[WC] Rh7In (Fm-3m): volume per atom = 14.3 Å³ per atom